DFT results

Calculations on orthorhombic Ba1 F6 Pd1 Sr1 (Aea2) with r2SCAN meta-GGA yield a number of electrons in occupied 5p states per Ba atom of 5.9, a Ba 5p-band center vs. VBM (occupied states) of -10.67 eV, a number of electrons in occupied 4d states per Pd atom of 8.4, a Pd 4d-band center vs. VBM (occupied states) of -1.17 eV, a number of electrons in occupied 2p states per F atom of 5.7 and a F 2p-band center vs. VBM (occupied states) of -3.80 eV.
With r2SCAN+U+rVV10, we obtain for orthorhombic Cl2 O2 V1 Zr1 (Pmm2) a computed bandgap of 1.3 eV.
Calculations on triclinic C₁₂H₁₂F₄I₂N₂ (P-1) with r2SCAN+rVV10 yield a computed bandgap of 3.0 eV.
With r2SCAN+rVV10, we obtain for rhombohedral Pu1 Te2 Y1 (R-3m) a volume per atom of 30 Å³/atom.
Calculations on monoclinic Ag1 Ba2 F12 Ni3 (C2/m) with r2SCAN+U yield a shortest Ni–F distance of 1.91 Å, a shortest Ag–F distance of 2.11 Å and a shortest Ba–F distance of 2.37 Å.
Calculations on YMnW2O8 (P1) with r2SCAN+U shifted to the HSE06 gap yield a computed blueshift of the absorption onset from the bandgap of 0.06 eV, a threshold energy for direct absorption of 10 per micrometer of 3.56 eV, a direct contribution to the absorption coefficient at 589 nm of 2.2 per μm and an ideal solar cell efficiency for a 0.5 μm thick absorber with direct absorption only of 21.6 %.
Calculations on monoclinic Br4 I2 Np1 Rb2 (C2/m) with r2SCAN+rVV10 yield a net spin moment of 0.0 μB/atom.
With r2SCAN meta-GGA, we obtain for tetragonal Cu2 Nd1 Si2 (I4/mmm) a PDOS(E_F) of neodymium 5d orbitals per eV per atom of Nd of 0.39, a PDOS(E_F) of copper 3d orbitals per eV per atom of Cu of 0.086 and a PDOS(E_F) of silicon 3p orbitals per eV per atom of Si of 0.24.
With r2SCAN meta-GGA, we obtain for monoclinic Ag1 Au3 Ca2 (Cm) an ε_1 at 633 nm of -2.5 and a dielectric loss factor ε″ at 633 nm wavelength of 15.
Calculations on orthorhombic Ag3 S1 Te2 (Cmcm) with r2SCAN+rVV10 yield a number of electrons in occupied 4d states per Ag atom of 9.8, an Ag 4d-band center vs. E_F (occupied states) of -4.04 eV, a number of electrons in occupied 5s states per Te atom of 1.8, a Te 5s-band center vs. E_F (occupied states) of -11.55 eV, a number of electrons in occupied 5p states per Te atom of 4.3 and a Te 5p-band center vs. E_F (occupied states) of -3.05 eV.
Calculations on monoclinic C₁₄H₁₃N₃O₃S (P2₁) with r2SCAN+rVV10 yield a formation energy relative to the convex hull of 204 meV per atom, an energy of cohesion of 5.04 eV/atom and a ρ of 1.55 g/cm^3.
With r2SCAN+rVV10 shifted to the HSE06 gap, we obtain for rhombohedral Ba1 Cl1 N1 Sr1 (R-3m) a refractive index in the long-wavelength limit of 2.13, an electronic part of the relative permittivity (ε_el) of 4.54, a refractive index at 589 nm of 2.27, a birefringence Δn at long wavelengths of 0.014, a birefringence Δn at 589 nm of 0.016 and a threshold energy for direct absorption of 1 per micrometer of 2.51 eV.